Computed values

Formula, Symmetry, Case, Functional, Remark, Result, experiment
rutile tin dioxide (001), -, slab thickness = 8.0 Å, HSE06@PBE, -, electron affinity 5.69 eV, SnO2 (P42/mnm): electron affinity 4.8 eV
orthorhombic Ge2N2O, Cmc21, "neutral vacancy on the Ge sublattice (V(Ge)), periodic cell with 30 atoms", HSE06@PBE, doubtful, calculated largest gap near EF 1.800 eV, -
trigonal VMoN2 (10-10), P-3m1, slab thickness = 9.7 Å, PW91, -, E_vac − EF 4.39 eV, -
GaAlN2, P3m1, "neutral Ga interstitial, 36-atom cell", GGA-PBEsol, -, total spin magnetic moment of the cell 1 μ_B; maximum site-projected spin moment 0.186 μ_B, -
monoclinic Al5PAs4, Cm, -, GGA-PBE, doubtful, me* 0.32 m_e, -
orthorhombic Hf3ZrN4 (100), Imm2, slab thickness = 4.8 Å, r²SCAN, doubtful: it includes the strain energy of another functional's geometry, surface energy per unit area 2.63 J m-2, -
trigonal In3P2As, P3m1, -, HSE, -, calculated lowest direct bandgap 1.186 eV, -
rhombohedral Al4P3Sb, R3m, -, rVV10, -, density of electronic states g(E) within roughly 0.4 eV on either side of the Fermi level 0.054 states/eV per atom, -
Mg5Al3, Amm2, -, MEAM (force field), -, G_VRH 20.43 GPa; VRH Young's modulus 53.50 GPa; frequency of the highest optical mode at Γ in the computed cell 304.9 cm⁻¹; ΔE_mix vs. P63/mmc Mg and P63/mmc Al -1.684 meV/atom; ν (Hill average) 0.309; vL (polycrystal) 6.033 km s⁻¹, -
monoclinic AlInB3N5, Cm, -, r²SCAN, doubtful: it includes the strain energy of another functional's geometry, energy relative to the composition-weighted average of Al2B3N5 and In2B3N5 in their Imm2 forms 27.16 meV/atom, -
trigonal CdZn3O4, P3m1, "neutral vacancy on the Cd sublattice (V(Cd)), pure-element reservoirs, 32-atom supercell", SevenNet-0 (machine-learned potential), -, energy of formation 4.15 eV, -
monoclinic Al4PAs3 (010), Cm, slab thickness = 10.0 Å, DFT-LDA, doubtful: it includes the strain energy of another functional's geometry, surface energy per unit area 0.95 J m-2, -
hexagonal TaNbN2, P-6m2, "vanadium-on-Ta substitution, V doping level: 25%", GGA-PBE, -, density of electronic states g(E) within roughly 0.4 eV on either side of the Fermi level 0.219 states/eV per atom, -
body-centered tetragonal indium (001), -, slab thickness = 4.6 Å, GGA-PBEsol, doubtful: it includes the strain energy of another functional's geometry, surface energy per unit area 0.59 J m-2, In (I4/mmm): mean surface energy 0.63 J/m² (generally measured just below the melting point)
rhombohedral GeSn3, R3m, -, RPBE, -, density of electronic states g(E) within roughly 0.4 eV on either side of the Fermi level 0.097 states/eV per atom, -
monoclinic HfTiIr2Si4, Pm, biaxially strained by +2% in the ordered crystal's own (001) plane, DFT-LDA, -, density of electronic states g(E) within roughly 0.4 eV on either side of the Fermi level 0.534 states/eV per atom, -
alpha-cristobalite germanium dioxide (001), P41212, slab thickness = 9.0 Å, DFT-LDA, doubtful: it includes the strain energy of another functional's geometry, surface energy per unit area 1.72 J m-2, -
orthorhombic FeCoNi (010), Imm2, slab thickness = 7.0 Å, EAM (force field), -, surface energy per unit area 1.85 J m-2, -
rhombohedral Cd2NF, R-3m, -, AM05, -, volume per atom 14.4 Å3/atom, -
α-quartz silica (0001), P3121, slab thickness = 9.1 Å, GGA-PBEsol, -, nearest-neighbor distance averaged over all atoms 1.603 angstrom; vertical distance between the film's topmost and bottommost nuclei 8.179 angstrom; minimum interatomic distance 1.529 angstrom, -
monoclinic In2AlGaP4, Cm, -, RPBE, doubtful: it includes the strain energy of another functional's geometry, energy relative to the composition-weighted average of InGaP2 and InAlP2 in their P3m1 forms 0.875 meV/atom, -
monoclinic BiSb3Se3Te3, Pm, -, HSE06@PBE, "doubtful: the step to a band edge, which was taken from another method's bands, may not hold here", calculated electronic band gap 0.23 eV, -
NaCl-type indium phosphide, -, "neutral vacancy on the In sublattice (V(In)), supercell size: 32 atoms, chemical potential limit: In-rich", r2SCAN+rVV10, doubtful: it includes the strain energy of another functional's geometry, energy of formation 2.46 eV, -
wurtzite indium antimonide (11-20), -, slab thickness = 11.4 Å, WC, -, ionisation energy 4.71 eV, InSb (F-43m): ionisation energy 4.8 eV (sum of gap and electron affinity)